| formula | symmetry | theory | electron effective mass [electron masses] |
|---|---|---|---|
| RbSrBiBr6 | P312 | DFT (r2SCAN) | 1.06 |